Computed values

bare Ru(0001) slab, reaction AlHMe2 → AlHMe* + Me* (AlHMe2 = hydridodimethylaluminium), 1.01 nm² supercell / r²SCAN+rVV10 (remark: not checked against measurements; other bonds change too) / ΔE_r for forming the adsorbed products from the non-interacting reactants, with the surface annealed: -3.74 eV
a-HfO2 with a surface OH coverage of 6.7 per nm², reaction O-[C4H12NSi]* + Hf(NMe2)4 → O-Hf(NMe2)3* + [C4H12NSi]NMe2 (Hf(NMe2)4 = tetrakis(dimethylamido)hafnium) at a full inhibitor layer of bis(dimethylamino)dimethylsilane (bound by SiMe2(NMe2)2 + H* → SiC4H12N* + C2H7N; 1.7 per nm²), 1.19 nm² slab cell, gas phase at 10 Pa / transition-state theory on rev-vdW-DF2//r²SCAN+rVV10 (remark: not checked against measurements; a higher saddle may lie on the way; an unconfirmed saddle; one patch of a glass that a learned potential made; other bonds change too; with estimated vibrations) / log10 of the surface reaction rate constant relative to the adsorbed state, k in s⁻¹, T = 250 °C: -8.6
bare TiN(100), reaction Mo(cht)(CO)3 → C10H7MoO3* + H* (by C-H scission, on the surface's metal atoms; Mo(cht)(CO)3 = tricarbonyl(cycloheptatriene)molybdenum) at a full inhibitor layer of ethanol (bound by EtOH → C2H5O* + ½ H2; 6.7 per nm²), 1.78 nm² cell / r²SCAN+rVV10 (remark: not checked against measurements; from a constrained structure, not a true saddle; other bonds change too) / E_TS relative to the separated reactants: 2.46 eV / increase in TS energy caused by the inhibitor, relative to the uninhibited surface, each at its best site: 3.17 eV
a-SiO2 at 4.1 OH nm⁻² with surface-bound O-Co(C5H5)* from the CoCp2 + O-H* ligand-exchange step with cyclopentadiene elimination, reaction Co(C5H5)* + H2 → CoH* + CpH, 1.45 nm² slab cell, gas phase at 10 Pa / transition-state theory on ωB97M-V//r²SCAN+rVV10 (remark: not checked against measurements; a spin crossing wasn't calculated; one patch of a glass that a learned potential made; the precursor's own reaction is doubtful; the slab has a lower form) / E_a(from adsorbed state, 250 °C) in the Arrhenius rate law: 1.00 eV / log10 of the surface reaction rate constant relative to the adsorbed state, k in s⁻¹, T = 250 °C: 2.5 / log10 of the back-reaction rate constant in s⁻¹ at 250 °C: 10.2 / base-10 logarithm of the per-site forward rate in s⁻¹ at 250 °C, assuming no reverse reaction: -8.5
bare Cu(111) slab, (2,4-dimethylpentadienyl)(ethylcyclopentadienyl)ruthenium adsorbed on a full inhibitor layer of butanethiol (bound by BuSH → C4H9S* + ½ H2; 6.1 per nm²), less one molecule per cell,, 1.48 nm² supercell / transition-state theory on optB88-vdW//r²SCAN+rVV10 (remark: not checked against measurements; with estimated vibrations) / lg(k_des/s⁻¹), molecular desorption, T = 150 °C: 10.2 / lg(k_des/s⁻¹), molecular desorption, T = 250 °C: 11.9 / lg(k_des/s⁻¹), molecular desorption, T = 350 °C: 13.0
clean c-TaN(100), distorted, bis(ethylcyclopentadienyl)ruthenium adsorbed, 1.54 nm² supercell / optB88-vdW//r²SCAN+rVV10 (remark: not checked against measurements; a structure isn't fully relaxed; its electronic state is in doubt; the ideal slab's distortion is peculiar to this cell) / molecular adsorption energy (negative if bound): -1.09 eV
bare W(110) slab, reaction Mo(NMe2)4 → C8H23MoN4* + H* (by C-H scission; Mo(NMe2)4 = tetrakis(dimethylamido)molybdenum) at a full inhibitor layer of butanethiol (bound by BuSH → C4H9S* + ½ H2; 6.1 per nm²), 1.48 nm² supercell / optB88-vdW//r²SCAN+rVV10 (remark: not checked against measurements; from a constrained structure, not a true saddle) / E_TS relative to the separated reactants: 6.98 eV / reaction barrier from the adsorbed state: 7.60 eV / increase in TS energy caused by the inhibitor, relative to the uninhibited surface, each at its best site: 10.62 eV
bare C54-phase TiSi2(001), reaction Ru(EtCp)(dmpd) → Ru(EtCp)* + dmpd* (Ru(EtCp)(dmpd) = (2,4-dimethylpentadienyl)(ethylcyclopentadienyl)ruthenium), 1.57 nm² supercell / optB88-vdW//r²SCAN+rVV10 (remark: not checked against measurements; the slab has a lower form) / reaction energy before product desorption, relative to the separated reactants: -3.34 eV